First-principles data

Crystal & Symmetry & System & Method & Remark & Result \\
\hline
MgCd2SnO4 & Imm2 & at 10 GPa & r2SCAN & - & electronic DOS in a window of about ±0.2 eV centered on the Fermi energy 0.066 states/eV per atom \\
monoclinic Zr$_{3}$TaSe$_{8}$ & P2/m & - & r2SCAN & doubtful: it includes the strain energy of another functional's geometry & configurational energy (R-3m ordering taken as zero) 3.646 meV/atom \\
triclinic Si$_{6}$CSn$_{4}$Ge & P1 & at 2 GPa & HSE06 & - & calculated lowest direct bandgap 0.383 eV \\
tetragonal Ba$_{2}$GaNbO$_{6}$ & P4/mmm & -1.6% uniaxial strain along [100] & r2SCAN & - & calculated lowest direct bandgap 1.537 eV \\
monoclinic C$_{2}$H$_{9}$N$_{4}$O$_{4}$Bi & Cc & - & HSE06+D3 & - & average Bi-site bond length (4 nearest neighbors) 2.216 Å \\
orthorhombic Ga$_{4}$Al$_{3}$N$_{3}$As$_{4}$ & Imm2 & - & TM & doubtful: it includes the strain energy of another functional's geometry & formation energy from the elements -0.3 eV/atom \\
monoclinic Mg$_{2}$Pb$_{5}$S$_{5}$Se$_{2}$ & Cm & - & TPSS & - & calculated lowest direct bandgap 0.853 eV \\
orthorhombic Mn$_{4}$PdPt & Amm2 & - & TASK & - & electronic DOS in a window of about ±0.2 eV centered on the Fermi energy 0.349 states/eV per atom; DOS spin polarization near E$_{F}$ -27.10 %; max. atomic spin moment m$_{s}$ 3.763 μ_B \\
rhombohedral Pt$_{4}$Ag$_{3}$ & R3 & - & PET-OMAD-S (machine-learned potential) & - & volume 16 Å³ per atom \\
tetragonal MoPd$_{7}$ & I4/mmm & - & PET-MAD-S 1.6 (machine-learned potential) & - & bulk modulus 181 GPa \\
tetragonal ordered In$_{0.5}$Ga$_{0.5}$Te & I4/mcm & - & PET-MAD-S 1.6 (machine-learned potential) & - & volume 31 Å³ per atom \\
Cd3Mg2Se4Te & Imm2 & - & SevenNet-l3i5+D3(BJ) (machine-learned potential) & - & bulk modulus 46 GPa \\